a free-standing (011) film of 16 cation layers cut from monoclinic (P21/c) HfO2, bare by r2SCAN+rVV10 (remark: the same calculation in HSE06 missed its lab check; the k-mesh can miss a band edge) => ionisation energy (from the bulk band edge, mean of both faces) 6.36 eV
SiN(C(CH$_{3}$)(NCH$_{3}$))(CH$_{3}$)* → Me-amd* + Si* on Rh(111), Me-amd: N,N'-dimethylacetamidinate by harmonic transition-state theory on r2SCAN+rVV10//rev-vdW-DF2 (remark: the same calculation in rev-vdW-DF2 missed its lab check on barriers; the slab's lower magnetic state isn't used) => log10 of the forward rate constant in s⁻¹ (200 °C) 8.3, log10 of the forward rate constant in s⁻¹ (300 °C) 9.1, log10 of the forward rate constant in s⁻¹ (400 °C) 9.6, log10 of the backward rate constant in s⁻¹ (300 °C, per site at unit coverages) 8.2
NH$_{2}$/NH-terminated β-Si$_{3}$N$_{4}$(0001) (6.0 NH$_{2}$ nm⁻², 6.0 NH nm⁻²), reaction N-Si(SiCl3)Cl2* + H → N-Si(SiCl3)Cl* + HCl (ligand's removal by a hydrogen atom; following N-H* + Si2Cl6 → N-Si(SiCl3)Cl2* + HCl; the grafted Si is bonded to one NH of the surface; SiCl3 = trichlorosilyl), 1.50 nm² surface cell by r2SCAN+rVV10 => zero-point correction to the activation barrier (from the adsorbed state) 0.02 eV, zero-point correction to the transition-state energy (relative to the separated reactants) 0.06 eV, zero-point correction to the adsorption energy before reaction 0.04 eV, zero-point correction to the reaction energy (from the separated reactants to the separated products) 0.13 eV
Cu + Cu system (two neutral atoms in free space), pair energy minus the sum of the isolated-atom energies, lowest state found by scalar-relativistic LDA (remark: not checked against measurements) => interaction energy (1.2 Å apart) 30.87 eV, interaction energy (1.3 Å apart) 17.79 eV, interaction energy (1.4 Å apart) 9.676 eV, interaction energy (1.5 Å apart) 4.620 eV, interaction energy (1.6 Å apart) 1.469 eV, interaction energy (1.8 Å apart) -1.637 eV
clean amorphous InGaZnO$_{4}$, surface Ga atom (bonded to 4 O; 2.5 Å below the surface's top heavy atom) by PBEsol ΔSCF on r2SCAN+rVV10 geometries (remark: its lab check passed, but had no case like this; one small patch, and a learned potential made the glass) => core-level Ga 2p3/2 binding-energy shift (relative to the substrate's own line) -0.25 eV
the gas-phase dissociative ionization e⁻ + Ir(Me-amd)(C2H4) → Ir(C2H4)⁺ + Me-amd + 2 e⁻, Me-amd: N,N'-dimethylacetamidinato by B2GP-PLYP-D3(BJ)//ωB97X-D3(BJ) (remark: not checked against measurements) => thermochemical threshold energy at 0 K 11.47 eV
SiH2(NEt2)2 adsorbed on Ru(0001), with a quarter layer of O in hcp hollows (2×2), coverage 0.57 per nm², reacted: split into SiC8H20N2 (on O and Ru) and 2 × H (on Ru), 2 Si-H bonds opened by r2SCAN+rVV10 (remark: not checked against measurements; other products may be lower) => reactive adsorption energy from the gas (negative if exothermic) -3.48 eV
the aqueous cleavage of the Ge-O bond of GeH2(SiH3)-OH (a cluster model of SiGe) by acid hydrolysis with H3O⁺, 3 further explicit waters, etchant at 1 mol/L, associative path by r2SCAN-D4/SMD//B3LYP-D4 (remark: this method missed its lab check) => Gibbs energy of the reactant complex relative to the separated reactants (25 °C) 19.6 kJ/mol, Gibbs energy of the first transition state relative to the separated reactants (Ge-O forms and H transfer, 25 °C) 29.0 kJ/mol, Gibbs energy of the intermediate relative to the separated reactants (adduct, 25 °C) 24.1 kJ/mol, Gibbs energy of the product complex relative to the separated reactants (25 °C) 19.5 kJ/mol
first intermediate in the aqueous cleavage of the Si-O bond of Si(CH(CH3)2)(OH)2-OSiH3 (a cluster model of a low-k film or a silane's monolayer) by HF with H3O⁺, 3 further explicit waters, etchant at 1 mol/L, its parts already together, associative path; at this point: adduct by ωB97M-V/SMD//B3LYP-D4 => Si-O Wiberg bond order (bond to the leaving group) 0.71, intrinsic atomic orbital charge on the central Si 1.81 e, intrinsic atomic orbital charge on the leaving O -1.01 e, Si-F Wiberg bond order (new bond) 0.51
HfV$_{2}$H$_{4}$ (space group No. 88), after r2SCAN structural relaxation by r2SCAN with spin–orbit coupling + Boltzmann transport with a constant mean free path (remark: the same calculation in r2SCAN missed its lab check) => ordinary weak-field Hall coefficient at 295 K (negative if electron-like) (field along a) 1.28 ×10⁻¹⁰ m³/C, ordinary weak-field Hall coefficient at 295 K (negative if electron-like) (field along c) -3.90 ×10⁻¹⁰ m³/C, ordinary weak-field Hall coefficient at 295 K (negative if electron-like) (averaged over directions) -0.445 ×10⁻¹⁰ m³/C
antipolar orthorhombic (Pbca) ZrO2 with Al on 6.25% of the cation sites, Gd on 6.25% of the cation sites and compensating vacancies on 3.12% of the O sites, stress-free, one quasi-random Zr28Al2Gd2O62 cell by r2SCAN+rVV10 => mean Bader charge of Al 2.60 e, mean Bader charge of Zr 2.68 e, mean Bader charge of Gd 2.21 e, mean Bader charge of O -1.36 e
fluorinated α-Al2O3(0001), with 15.3 F per nm², ligand transfer F* + GeCl4 → Cl* + GeFCl3, which hands Cl to a top Al atom (originally bonded to 3 O and 3 F), 1.37 nm² cell by ωB97M-V//r2SCAN+rVV10 (remark: r2SCAN+rVV10 missed its lab check on barriers; a lower path may exist; a surface atom is also pulled from its site) => activation barrier (from the adsorbed state) 3.38 eV, transition-state energy (relative to the separated reactants) 3.04 eV, reverse barrier (from the adsorbed products) 0.95 eV, overall barrier (largest rise from any state to a later one, desorption included) 3.38 eV